We ran DD-r²SCANH with spin-orbit coupling on Cs4TeO5 in I4 and found that its computed E_gap is 5.32 eV.